DFT results

DFT-PBEsol run on GeCrTe₃, sheet finished: lattice constant a = 6.799 Å, thickness between the outermost atoms = 3.390 Å
PBEsol+D3(BJ) run on Ga₂AlSb₃ in P3m1, (11-20) surface plane, 6.5-Å-thick slab finished: work function Φ = 4.6 eV
DFT-PBEsol run on ordered Mg₀.₄Cd₀.₄Zn₀.₂Te in Cm, neutral Te vacancy (next to 1 Cd, 2 Mg and 1 Zn), simulation box of 30 atoms finished: computed widest band gap in the vicinity of the Fermi level = 1.565 eV, computed electronic gap between occupied and empty levels = 1.565 eV
LAK run on Zr₂CN in Pm, Cl on the C site (site 2 of 4), 25% Cl substitution finished: DOS within ~0.4 eV of E_F = 0.304 states/eV per atom
rev-vdW-DF2 run on Ni₁₂Al₂BiSb in Fmm2, Zn on the Al site, 1/4 substitution finished: DOS within ~0.4 eV of E_F = 0.833 states/eV per atom
r2SCAN+SOC run on ordered Ta₀.₅Nb₀.₅P in Imm2, neutral P self-interstitial, simulation box of 32 atoms finished: DOS within ~0.4 eV of E_F = 0.316 states/eV per atom
DFT-PBEsol run on ordered InP₀.₈As₀.₂ in Cm, neutral In vacancy (site 5 of 5), simulation box of 30 atoms (remark: doubtful: the moment doesn't fit the electron count, so bands are partly filled on this k-mesh) finished: net spin magnetization integrated over the cell = 0.556 μ_B, largest single-site spin moment (m_max) = 0.080 μ_B
DFT-PBE run on Ta2O5 in Cmmm, (010) surface, 19.5 Å film (remark: doubtful: it includes the strain energy of another functional's geometry) finished: surface formation energy = 0.5 J/m²
DFT-PBE run on CrB-type SrSi (remark: doubtful) finished: avg. Fermi velocity v_F = 3.589 10⁵ m/s
DFT (LDA) run on ordered Si₂.₅Ge₀.₅C₂ in Imm2 finished: DOS within ~0.4 eV of E_F = 0.087 states/eV per atom
DFT-PBE run on TaTiRu₂ in P4/mmm, (110) surface plane, 4.4-Å-thick slab finished: surface formation energy = 2.2 J/m²
DFT-PBEsol run on InAl₂P₂As in Imm2, (100) surface plane, 6.0-Å-thick slab finished: average nearest-neighbour interatomic distance = 2.395 Å, distance between the top and bottom atomic planes of the slab = 4.717 Å, minimum nearest-neighbour distance = 2.330 Å